Q: What does DFT (PBEsol) give for a slab model of the (110) surface of Ti4IrCu (around 8 angstroms thick, outermost copper swapped out for lithium)?
A: The work function is 3.86 eV.

Q: What does v2-sregTM give for the (110) surface of Pd4P (I41/a) (thickness t = 5.4 Å)?
A: The work function is 4.67 eV.

Q: What does HSE06 hybrid DFT give for the (110) surface of RhCo2Al3 (P4/mmm) (4.1 Å film) (remark: doubtful)?
A: The work function is 4.49 eV.

Q: What does r2SCAN+rVV10 give for the (10-10) surface of NiWP2 (P63/mmc) (thickness t = 14.4 Å)?
A: The work function is 5.13 eV.

Q: What does DFT (PBEsol) give for the (100) surface of Pd6CuAl2 (Fmmm) (thickness t = 8.0 Å)?
A: The work function is 4.89 eV.

Q: What does vdW-DF give for the (11-20) surface of corundum-type V2O3 (thickness t = 9.5 Å)?
A: The work function is 3.98 eV.
Experiment gives V2O3 (R-3c) a work function of 4.9 eV (photoemission spectroscopy).

Q: What does HSEsol give for the (110) surface of TiTa2Ru4Al (P4/mmm) (thickness t = 4.4 Å)?
A: The work function is 4.67 eV.

Task: estimate the r2SCAN+rVV10 result for the (001) surface of V3CrMn (Cmcm) (thickness t = 4.0 Å).
Answer: work function 4.77 eV

Task: estimate the DFT (PBEsol) result for the (10-11) surface of Mg4Au2In (R-3m) (thickness t = 11.9 Å).
Answer: work function 3.80 eV

Task: estimate the HSE06 hybrid DFT result for the (100) surface of SrHfPt (P4/nmm) (11.7 Å film).
Answer: work function 3.06 eV

Task: estimate the HSEsol result for the (001) surface of Pd3Cu2 (P4/mmm) (thickness t = 9.0 Å).
Answer: work function 5.22 eV

Task: estimate the HSE06 hybrid DFT result for the (010) surface of Hf4O (Fdd2) (thickness t = 13.9 Å).
Answer: work function 3.38 eV

Task: estimate the r2SCAN meta-GGA result for the (10-10) surface of ScCuIn (P-62m) (thickness t = 12.7 Å).
Answer: work function 3.77 eV

Q: What does DFT (PBEsol) give for the (0001) surface of Au3Cu3Ga (P63/m) (thickness t = 11.2 Å)?
A: The work function is 5.10 eV.

Q: What does r2SCAN+D4 give for the (11-20) surface of In3AlP4 (R-3m) (5.7 Å film)?
A: The work function is 4.81 eV.

Q: What does DFT (PBEsol) give for the (10-10) surface of Ta4Nb5 (P-3m1) (thickness t = 4.0 Å)?
A: The work function is 4.04 eV.

Q: What does DFT (PBEsol) give for the (110) surface of Mg3VRh4 (P4/mmm) (thickness t = 10.8 Å)?
A: The work function is 4.44 eV.

Q: What does DFT (PBEsol) give for the (110) surface of Au3Sn2Sb2 (C2/m) (thickness t = 12.1 Å)?
A: The work function is 4.51 eV.

Task: estimate the HSE12s+SOC result for the (110) surface of Nb2VW (Fm-3m) (6.7 Å film).
Answer: work function 4.82 eV

Q: What does r2SCAN meta-GGA give for the (010) surface of MnFe3Co (Imm2) (3.5 Å film)?
A: The work function is 4.71 eV.

Q: What does r2SCAN+D3(BJ) give for a 2D sheet of TiV2Se6 (C2/m) (2 layers thick)?
A: The work function is 5.55 eV.

Q: What does WC give for the (100) surface of Ag5Cu3 (I4mm) (thickness t = 9.9 Å)?
A: The work function is 4.26 eV.

Task: estimate the r2SCAN meta-GGA result for the (10-10) surface of BaIrGa2 (P63/mmc) (thickness t = 7.4 Å).
Answer: work function 3.44 eV

Task: estimate the HSE06 hybrid DFT result for the (110) surface of RuIr4 (I4/m) (thickness t = 8.5 Å).
Answer: work function 5.12 eV

Q: What does DFT (PBEsol) give for the (100) surface of Hf2TiSi2 (P4/mbm) (10.1 Å film)?
A: The work function is 3.84 eV.

Task: estimate the HSE12s result for the (10-10) surface of ScPt3Al2 (P63/mmc) (thickness t = 11.1 Å).
Answer: work function 4.38 eV

Q: What does HSE12s give for the (100) surface of Pt2Ni5Ga2 (C2/m) (thickness t = 10.5 Å)?
A: The work function is 4.48 eV.

Task: estimate the r2SCAN+D3(BJ) result for the (001) surface of Sr4Ag (I4/m) (thickness t = 6.0 Å).
Answer: work function 2.78 eV

Q: What does r2SCAN meta-GGA give for the (110) surface of MgScCu2 (Fm-3m) (thickness t = 4.5 Å)?
A: The work function is 3.61 eV.

Task: estimate the DFT (PBEsol) result for the (010) surface of LaScC (Pmmn) (thickness t = 4.6 Å).
Answer: work function 2.49 eV

Task: estimate the DFT (PBEsol) result for the (001) surface of LaAu6 (C2/c) (8.9 Å film).
Answer: work function 4.88 eV

Q: What does mBEEF give for the (010) surface of PdCu4 (C2/m) (7.3 Å film)?
A: The work function is 4.56 eV.